Simulation summary

Mo2ZrO7 (space group C2/c, #15)
functional: r2SCAN+rVV10
volume: 12 Å³ per atom

Ni4MnTi2Sb4 (space group I-42m, #121)
functional: r2SCANh
volume: 18 Å³ per atom

CoNi2S6 (space group Pnnm, #58)
functional: DFT-r2SCAN
volume: 15 Å³ per atom

V2CuSe4 (space group Fd-3m, #227)
functional: DFT-r2SCAN
volume: 20 Å³ per atom

AgBi2Te4 (space group Pm)
functional: r2SCAN+rVV10
volume: 32 Å³ per atom

Co6LaCa5N6 (space group P-4m2, #115)
functional: DFT-r2SCAN
volume: 15 Å³ per atom

Sc16RuGa6Al8Si (space group Fm-3m)
functional: DFT-r2SCAN
volume: 19 Å³ per atom

OsNaSiO5 (space group C2/c, #15)
functional: DFT-HSE06
volume: 12 Å³ per atom

SF4 (space group P-421m), no spin
functional: r2SCAN+rVV10
volume: 15 Å³ per atom

ZnHfP (space group P4/nmm, #129)
functional: r2SCAN+rVV10
volume: 17 Å³ per atom

InRb7Ge8Te12 (space group R3, #146)
functional: r2SCAN+rVV10
volume: 36 Å³ per atom

ZrOSe (space group Pnma, #62)
functional: r2SCAN+rVV10
volume: 16 Å³ per atom

FeTa2Te6 (space group C2/m)
functional: r2SCAN+rVV10
volume: 26 Å³ per atom

Rh8Mo (space group C2/m, #12)
functional: DFT-r2SCAN
volume: 14 Å³ per atom

RaCsAs (space group F-43m, #216)
functional: DFT-r2SCAN
volume: 47 Å³ per atom

Mg2P2O6·10H2O (space group P-1, #2)
functional: r2SCAN+rVV10
volume: 9 Å³ per atom